DFT results

Formula  Symmetry  Functional  Remark  Result
Tl2ThCl6  R-3  HSE06  -  calculated bandgap energy 5.15 eV
GeP₄Si₅  Imm2, orthorhombic  r2SCAN  -  electronic contribution to the dielectric constant from r2SCAN 8.44
Ta4BC3  Cmcm  PBEsol  -  volumetric mass density 14.50 g/cc; total density of states (TDOS) at E_F 0.29 per eV per atom
INaO₆Sr₂  P2₁/c, monoclinic  HSE06  -  calculated E_g (direct) 4.83 eV
PbSe  Cmcm, orthorhombic  r2SCAN+rVV10  -  lowest zone-centre optical mode frequency 19 cm^-1; maximum phonon frequency ω_max at Γ (with NAC) 170 cm^-1; mean infrared-active phonon frequency 20 cm^-1
NaNi₂O₄Zn  C2/m, monoclinic  r2SCAN  the magnetic order is undecided  total magnetic moment per atom 0.12 Bohr magnetons per atom
BaH₄Pd₂  I4/mmm, tetragonal  PBEsol  -  volume 11.3 A^3/atom
PdPS  P21/c  r2SCAN  without LO-TO splitting  highest Γ-point phonon frequency 478 cm^-1
delafossite AgCrO₂  -  r2SCAN+U, averaged at 300 K  -  average hole effective mass 4.27 mₑ
GeRuZr  P6̄2m, hexagonal  r2SCAN  -  formation energy from the elements -0.84 eV/atom
Na3As7  R3m  G0W0 from r2SCAN (with r2SCAN's spin-orbit coupling added)  -  calculated minimum direct band gap (G0W0+SOC) 0.96 eV; calculated minimum direct gap minus fundamental gap from G0W0 with spin-orbit coupling 0.00 eV
ClNSr₂  R3̄m, rhombohedral  r2SCAN+rVV10  -  total magnetic moment per atom 0.00 Bohr magnetons per atom